Computed values

MoIr2 in I41/amd, (001) surface, 17.3 Å film / HSE06 (remark: doubtful: it includes the strain energy of another functional's geometry) / surface energy 3.71 J/m²
Au3Ag7 (001) in C2/m, no. 12, 14.3 Å thick film / r2SCAN / surface energy 1.11 J/m²
SrCuNiP2 (100) in I-4m2, no. 119, 10.0 Å thick film / PBEsol / surface energy 1.13 J/m²
CaAu4Ag2 (101) in I4/mmm, no. 139, 8.5 Å thick film / r2SCAN / surface energy 0.93 J/m²
TiRh2Al (100) in I4/mmm, no. 139, 6.2 Å thick film / HISS (remark: doubtful: it includes the strain energy of another functional's geometry) / surface energy 2.64 J/m²
Mg5Au6Ga (001) in Immm, no. 71, 20.8 Å thick film / r2SCAN / surface energy 0.92 J/m²
ordered Cd0.6Zn0.4S0.6Se0.4 (100) in Imm2, no. 44, 8.1 Å thick film / Stillinger-Weber (force field) / surface energy 0.92 J/m²
IrPdSi2 (010) in Pmc2_1, no. 26, 6.1 Å thick film / HSE06 (remark: doubtful: it includes the strain energy of another functional's geometry) / surface energy 1.97 J/m²
CsRbAuCl (11-20) in R3m, no. 160, 7.2 Å thick film / HSE06 / surface energy 0.18 J/m²
YMn2Si2 (100) in I4/mmm, no. 139, 5.8 Å thick film / HSE06 (remark: doubtful: it includes the strain energy of another functional's geometry) / surface energy 1.68 J/m²
Mg3Pd (11-20) in P6_3/mmc, no. 194, 11.5 Å thick film / r2SCAN+SOC (remark: doubtful: it includes the strain energy of another functional's geometry) / surface energy 0.95 J/m²
ordered Cd0.2Hg0.8Se0.4Te0.6 (11-20) in R3m, no. 160, 6.8 Å thick film / PBEsol / surface energy 0.21 J/m²
TiCoAl in Cmcm, (100) surface, 7.7 Å film / PBEsol / surface energy 2.22 J/m²
V3Au2 (110) in I4/mmm, no. 139, 6.5 Å thick film / PET-MAD-S 1.6 (machine-learned potential) / surface energy 1.78 J/m²
BaCaCdPAs (110) in Cmc2_1, no. 36, 12.7 Å thick film / SCAN (remark: doubtful: it includes the strain energy of another functional's geometry) / surface energy 0.91 J/m²
BaCaAu2 in P4/mmm, (110) surface, 5.3 Å film / r2SCAN / surface energy 0.54 J/m²
ZrWO4 in I41/amd, (110) surface, 5.2 Å film / HSE06 (remark: doubtful: it includes the strain energy of another functional's geometry) / surface energy 1.29 J/m²
WNi3 (100) in I4/mmm, no. 139, 5.3 Å thick film / HISS+SOC (remark: doubtful: it includes the strain energy of another functional's geometry) / surface energy 3.10 J/m²
Na2AgAsS4 (100) in I-4, no. 82, 3.5 Å thick film / SevenNet-l3i5 (machine-learned potential) / surface energy 0.16 J/m²
TiCuSn4 in P4/mcc, (101) surface, 4.2 Å film / MACE-MPA-0 (machine-learned potential) / surface energy 0.62 J/m²
PdAu2In in I-4m2, (100) surface, 10.3 Å film / OFR2 (remark: doubtful: it includes the strain energy of another functional's geometry) / surface energy 1.14 J/m²
SrIrGe3 (100) in I4mm, no. 107, 13.3 Å thick film / HSE06 (remark: doubtful: it includes the strain energy of another functional's geometry) / surface energy 0.96 J/m²
RuAsTe in P21/c, (001) surface, 11.7 Å film / rSCAN (remark: doubtful: it includes the strain energy of another functional's geometry) / surface energy 1.10 J/m²
Mo2BC (001) in Cmcm, no. 63, 9.1 Å thick film / r2SCAN+SOC (remark: doubtful: it includes the strain energy of another functional's geometry) / surface energy 3.07 J/m²
Eu in P63/mmc, (0001) surface, 12.2 Å film / PBEsol / surface energy 0.62 J/m²
schreibersite (Fe2NiP), (110) face, 12.5 Å thick film / LDA (remark: doubtful: it includes the strain energy of another functional's geometry) / surface energy 2.14 J/m²
Ca2Pt2Cd (010) in Immm, no. 71, 11.6 Å thick film / r2SCAN / surface energy 1.08 J/m²
Cs2BiF6 (111) in Fm-3m, no. 225, 10.7 Å thick film / SevenNet-0 (machine-learned potential) / surface energy 0.04 J/m²
Pd5Au2Zn2 (100) in C2/m, no. 12, 11.2 Å thick film / optB86b-vdW (remark: doubtful: it includes the strain energy of another functional's geometry) / surface energy 1.66 J/m²
MnFe2Ni2 (0001) in R-3m, no. 166, 8.0 Å thick film / LDA (remark: doubtful: it includes the strain energy of another functional's geometry) / surface energy 2.76 J/m²
RbHgTlCl6 in P312, (11-20) surface, 3.4 Å film / MACE-MPA-0 (machine-learned potential) / surface energy 0.05 J/m²
Fe2Co3Ni2 (100) in C2/m, no. 12, 3.8 Å thick film / TM (remark: doubtful: it includes the strain energy of another functional's geometry) / surface energy 3.10 J/m²